Task: estimate the r²SCAN+D3(BJ) result for CaSrSCl2 (P2/m).
Answer: density 2.784 g/cm³, mean distance to the nearest neighbour 2.793 Å, lattice constant a 7.257 Å, lattice constant b 4.170 Å, lattice constant c 9.441 Å and β of the conventional cell 105.7 °

Task: estimate the r²SCAN result for Pt3IrB8 (Fmm2).
Answer: density 12.08 g/cm³, mean distance to the nearest neighbour 1.915 Å, lattice constant a 6.221 Å, lattice constant b 9.450 Å, lattice constant c 8.080 Å and mean distance from Ir to its 8 nearest neighbours 2.224 Å

Q: What does HSE give for Cd2TlRbK2Si2S8 (P222)?
A: The density is 3.709 g/cm³, the mean distance to the nearest neighbour is 2.480 Å, the lattice constant a is 6.562 Å, the lattice constant b is 7.811 Å, the lattice constant c is 7.908 Å and the mean distance from Tl to its 14 nearest neighbours is 3.538 Å.

Task: estimate the GGA-PBEsol result for Sn3Ga12Sb6Te2S (Fmm2).
Answer: density 5.407 g/cm³, mean distance to the nearest neighbour 2.598 Å, lattice constant a 8.619 Å, lattice constant b 25.78 Å, lattice constant c 12.22 Å and mean distance from Te to its 4 nearest neighbours 2.751 Å

Q: What does r²SCAN give for Cs2GeBr3Cl2I (Cm)?
A: The density is 4.000 g/cm³, the mean distance to the nearest neighbour is 2.756 Å, the lattice constant a is 10.63 Å, the lattice constant b is 11.01 Å, the lattice constant c is 7.616 Å and the β of the conventional cell is 133.7 °.

Task: estimate the r²SCAN result for Fe5VC2 (P21) (remark: doubtful).
Answer: density 7.428 g/cm³, mean distance to the nearest neighbour 2.029 Å, lattice constant a 4.583 Å, lattice constant b 6.619 Å, lattice constant c 5.221 Å and β of the conventional cell 90.42 °

Q: What does r²SCAN+D3(BJ) give for ordered TaSe0.25S1.75 (R3m)?
A: The density is 7.054 g/cm³, the mean distance to the nearest neighbour is 2.473 Å, the lattice constant a is 6.749 Å, the lattice constant c is 18.39 Å, the mean distance from Se to its 3 nearest neighbours is 2.590 Å and the mean distance from S to its 3 nearest neighbours is 2.464 Å.

Q: What does r²SCAN+rVV10 give for CdSnBr2I2 (C2/m)?
A: The density is 5.082 g/cm³, the mean distance to the nearest neighbour is 2.911 Å and the mean distance from Sn to its 6 nearest neighbours is 3.053 Å.

Task: estimate the HSE result for AlAgSTe (I212121).
Answer: density 4.732 g/cm³, mean distance to the nearest neighbour 2.458 Å, lattice constant a 5.937 Å, lattice constant b 6.288 Å and mean distance from Al to its 4 nearest neighbours 2.438 Å

Q: What does HSE give for MgBe3Cd2Se6 (P1)?
A: The density is 4.728 g/cm³, the mean distance to the nearest neighbour is 2.326 Å, the lattice constant a is 6.857 Å, the lattice constant b is 6.866 Å, the lattice constant c is 6.871 Å and the mean distance from Be to its 4 nearest neighbours is 2.275 Å.

Q: What does r²SCAN give for Ga2ScAlO6 (R3)?
A: The density is 5.146 g/cm³, the mean distance to the nearest neighbour is 1.926 Å, the lattice constant a is 5.023 Å, the lattice constant c is 13.62 Å, the mean distance from Al to its 6 nearest neighbours is 1.925 Å and the mean distance from Sc to its 6 nearest neighbours is 2.113 Å.

Q: What does r²SCAN give for Ni4CoV4 (I4/mmm)?
A: The density is 7.972 g/cm³, the mean distance to the nearest neighbour is 2.464 Å, the lattice constant a is 7.775 Å, the lattice constant c is 3.428 Å, the mean distance from Co to its 12 nearest neighbours is 2.485 Å and the mean distance from Ni to its 12 nearest neighbours is 2.522 Å.

Q: What does r²SCAN give for Al2Ru4ScLu5 (I4/mmm)?
A: The density is 9.946 g/cm³, the mean distance to the nearest neighbour is 2.874 Å, the lattice constant a is 4.752 Å, the lattice constant c is 20.38 Å, the mean distance from Sc to its 13 nearest neighbours is 3.040 Å and the mean distance from Lu to its 13 nearest neighbours is 3.080 Å.

Task: estimate the r²SCAN result for RuLaBa2S3O3 (Fmm2).
Answer: density 5.228 g/cm³, mean distance to the nearest neighbour 2.356 Å, lattice constant a 8.438 Å, lattice constant b 10.26 Å, lattice constant c 9.669 Å and mean distance from O to its nearest neighbour 1.947 Å

Task: estimate the r²SCAN result for PtPdTi2 (C2/m).
Answer: density 10.67 g/cm³, mean distance to the nearest neighbour 2.708 Å, lattice constant a 9.191 Å, lattice constant b 5.549 Å, lattice constant c 6.661 Å and β of the conventional cell 133.3 °

Q: What does r²SCAN give for Zn5MnHf6 (Immm)?
A: The density is 11.61 g/cm³, the mean distance to the nearest neighbour is 2.784 Å, the lattice constant a is 4.614 Å, the lattice constant b is 6.537 Å, the lattice constant c is 13.78 Å and the mean distance from Hf to its 14 nearest neighbours is 3.011 Å.

Q: What does GGA-PBEsol give for Ga12Te3Se3S4 (P2/m)?
A: The density is 5.823 g/cm³, the mean distance to the nearest neighbour is 2.664 Å, the lattice constant a is 6.680 Å, the lattice constant b is 3.852 Å, the lattice constant c is 17.71 Å and the β of the conventional cell is 97.43 °.

Task: estimate the HSE result for ordered Al2Te0.5S2.5 (Imm2).
Answer: density 2.639 g/cm³, mean distance to the nearest neighbour 2.281 Å, lattice constant a 6.773 Å, lattice constant b 7.071 Å, lattice constant c 10.40 Å and mean distance from S to its 2 nearest neighbours 2.274 Å

Q: What does r²SCAN give for Al2Ga3InMn6 (Cm)?
A: The density is 6.695 g/cm³, the mean distance to the nearest neighbour is 2.681 Å, the lattice constant a is 7.871 Å, the lattice constant b is 7.607 Å, the lattice constant c is 6.180 Å and the β of the conventional cell is 108.5 °.

Q: What does GGA-PBEsol give for Cu3Fe2Ni3 (Cmmm)?
A: The density is 9.010 g/cm³, the mean distance to the nearest neighbour is 2.464 Å, the lattice constant a is 6.863 Å, the lattice constant b is 7.252 Å, the lattice constant c is 3.543 Å and the mean distance from Cu to its 12 nearest neighbours is 2.501 Å.

Task: estimate the HSE result for Ba2Pb2Hf3ZrO12 (P-4m2).
Answer: density 8.707 g/cm³, mean distance to the nearest neighbour 2.249 Å, lattice constant a 5.880 Å, lattice constant c 8.316 Å, mean distance from Hf to its 6 nearest neighbours 2.077 Å and mean distance from Zr to its 6 nearest neighbours 2.084 Å

Task: estimate the r²SCAN result for Na5HClF3 (Cm).
Answer: density 2.389 g/cm³, mean distance to the nearest neighbour 2.309 Å, lattice constant a 11.13 Å, lattice constant b 3.406 Å, lattice constant c 8.632 Å and β of the conventional cell 117.7 °

Task: estimate the r²SCAN result for In2RuZr6 (P-62m).
Answer: density 7.380 g/cm³, mean distance to the nearest neighbour 2.876 Å, lattice constant a 8.187 Å, lattice constant c 3.403 Å and mean distance from In to its 9 nearest neighbours 3.072 Å

Task: estimate the r²SCAN result for Cu2Ca4S3O3 (C2).
Answer: density 3.513 g/cm³, mean distance to the nearest neighbour 2.155 Å, lattice constant a 5.556 Å, lattice constant b 13.46 Å, lattice constant c 5.519 Å and β of the conventional cell 98.83 °

Q: What does HSE give for AlLiSe2 (I-42d)?
A: The density is 3.442 g/cm³, the mean distance to the nearest neighbour is 2.434 Å, the lattice constant a is 5.863 Å, the lattice constant c is 10.77 Å and the mean distance from Se to its 4 nearest neighbours is 2.474 Å.

Task: estimate the r²SCAN result for Fe4Nb3ZrP4 (Pm).
Answer: density 7.713 g/cm³, mean distance to the nearest neighbour 2.357 Å, lattice constant a 6.170 Å, lattice constant b 3.615 Å, lattice constant c 6.922 Å and β of the conventional cell 90.32 °

Task: estimate the r²SCAN result for Pt6SiGe (Cm).
Answer: density 17.39 g/cm³, mean distance to the nearest neighbour 2.412 Å, mean distance from Si to its 6 nearest neighbours 2.436 Å and mean distance from Ge to its 6 nearest neighbours 2.509 Å

Q: What does r²SCAN give for Ga3Ni9B2C (P-3m1)?
A: The density is 7.968 g/cm³, the mean distance to the nearest neighbour is 2.026 Å, the lattice constant a is 5.322 Å, the lattice constant c is 6.550 Å, the mean distance from C to its 6 nearest neighbours is 1.854 Å and the mean distance from B to its 6 nearest neighbours is 1.900 Å.

Q: What does GGA-PBEsol give for Li2MgSiSe4 (I-42m)?
A: The density is 3.434 g/cm³, the mean distance to the nearest neighbour is 2.379 Å, the lattice constant a is 5.668 Å, the lattice constant c is 11.51 Å and the mean distance from Se to its 4 nearest neighbours is 2.472 Å.

Task: estimate the HSE result for AuCs5P2 (R-3m).
Answer: density 4.966 g/cm³, mean distance to the nearest neighbour 3.206 Å, lattice constant a 6.185 Å, lattice constant c 27.96 Å and mean distance from P to its nearest neighbour 2.408 Å

Q: What does r²SCAN+rVV10 give for Al4Si4Te3Se (Pm)?
A: The density is 3.590 g/cm³, the mean distance to the nearest neighbour is 2.472 Å, the lattice constant a is 6.828 Å, the lattice constant b is 3.948 Å, the lattice constant c is 11.92 Å and the β of the conventional cell is 101.0 °.

Task: estimate the GGA-PBEsol result for RhCo3Ir5 (Imm2) (remark: doubtful).
Answer: density 17.89 g/cm³, mean distance to the nearest neighbour 2.579 Å, lattice constant a 3.721 Å, lattice constant b 7.912 Å, lattice constant c 7.821 Å and mean distance from Co to its 12 nearest neighbours 2.615 Å